{"compound": "clean β-Si₃N₄(0001) surface", "system": "C atom (bonded to H, O and 2 C; one of 4 alike) of intact adsorbed Ti(OiPr)4, coverage 0.67 per nm²", "method": "PBEsol ΔSCF on r²SCAN+rVV10 geometries", "remark": "not checked against measurements; the surface is metastable, as it has a lower form", "core-level C 1s binding-energy shift (relative to C bonded to H, O and 2 C in gaseous Ti(OiPr)4) [eV]": 0.63}
{"compound": "hydroxylated monoclinic HfO2(-111), with 2.3 terminal OH and 2.3 bridging OH per nm²", "system": "C atom (bonded to 3 C and Ru; one of 3 alike) of intact adsorbed (2,4-dimethylpentadienyl)(ethylcyclopentadienyl)ruthenium, coverage 0.76 per nm²", "method": "PBEsol ΔSCF on r²SCAN+rVV10 geometries", "remark": "not checked against measurements", "core-level C 1s binding-energy shift (relative to C bonded to 3 C and Ru in gaseous Ru(EtCp)(dmpd), a mean over 3 such atoms) [eV]": -0.06}
{"compound": "dried amorphous SiO2, with strained, exposed Si and 1.4 free OH per nm²", "system": "C atom (bonded to N and 3 C; one of 2 alike) of intact adsorbed SiH2(NHtBu)2, coverage 0.69 per nm²", "method": "r²SCAN ΔSCF on r²SCAN+rVV10 geometries", "remark": "not checked against measurements; one small patch, and a learned potential made the glass; the surface is metastable, as it has a lower form", "core-level C 1s binding-energy shift (relative to C bonded to N and 3 C in gaseous SiH2(NHtBu)2) [eV]": 1.02, "initial-state part of the C 1s shift (relative to C bonded to N and 3 C in gaseous SiH2(NHtBu)2) [eV]": 1.61, "final-state (screening) part of the C 1s shift (relative to C bonded to N and 3 C in gaseous SiH2(NHtBu)2) [eV]": -0.59}
{"compound": "alpha-alumina", "system": "(C(O)–Zr(Al)) defect complex, charge -1, atom: C with 3 Al at 1.86 to 1.95 Å and 1 Zr at 1.96 Å, part of the defect", "method": "PBEsol ΔSCF on r²SCAN geometries", "remark": "such values missed their lab check; less sure, as charge may have moved towards the hole", "core-level C 1s binding-energy shift (relative to C on Al's site at charge +1) [eV]": -11.98}
{"compound": "nitrided SiO2 on 4H-SiC(11-20)", "system": "C atom (bonded to 1 H at 1.11 Å and 3 Si at 1.92 to 1.93 Å; bonded to the added H; 2.3 Å into the 4H-SiC from the interface) at interstitial H (charge +1; 3.3 Å into the 4H-SiC from the interface) in a stack", "method": "PBEsol ΔSCF on HSE06 geometries", "remark": "atoms' shifts narrowly missed their lab check; one small model of the interface", "core-level C 1s binding-energy shift (relative to the same atom without the defect) [eV]": 1.52, "initial-state part of the C 1s shift (relative to the same atom without the defect) [eV]": 1.55, "final-state (screening) part of the C 1s shift (relative to the same atom without the defect) [eV]": -0.03}
{"compound": "2×1-reconstructed Si(100) slab with both atoms of every dimer singly H-terminated", "system": "C atom (in C7H9Mn; bonded to 2 H and 2 C) of the adsorbed product of the step Si-H* + Mn(EtCp)2 → Si-Mn(EtCp)* + EtCpH, coverage 0.85 per nm²", "method": "HSE06 ΔSCF on r²SCAN+rVV10 geometries", "remark": "not checked against measurements; the free molecule's spin state is unsure; the product may have lower forms", "core-level C 1s binding-energy shift (relative to C bonded to 4 H in gaseous CH4) [eV]": -0.81}
{"compound": "Ru(0001), with a quarter layer of O in hcp hollows (2×2)", "system": "C atom (bonded to 3 H and C; one of 2 alike) of intact adsorbed SiH3(NEt2), coverage 0.99 per nm²", "method": "RPBE ΔSCF on r²SCAN+rVV10 geometries", "remark": "not checked against measurements; at best metastable, as a reacted form is lower; the hole is probably overscreened in this small cell", "core-level C 1s binding-energy shift (relative to C bonded to 3 H and C in gaseous SiH3(NEt2), after adding the adsorbate-free surface's work function) [eV]": -0.93}
{"compound": "amorphous InGaZnO4 with 6.9 OH per nm²", "system": "C atom (in C3H10NOSn; bonded to 3 H and Sn) of the adsorbed product of the step O-SnMe(NMe2)2* + H2O → O-SnMe(NMe2)(OH)* + HNMe2 (earlier: SnMe(NMe2)3 binds at O-H and loses NMe2 as HNMe2), coverage 0.86 per nm²", "method": "HSE06 ΔSCF on r²SCAN+rVV10 geometries", "remark": "not checked against measurements; one small patch, and a learned potential made the glass; the surface is metastable, as it has a lower form; the product may have lower forms", "core-level C 1s binding-energy shift (relative to C bonded to 3 H and Sn in gaseous SnMe(NMe2)3) [eV]": -0.17}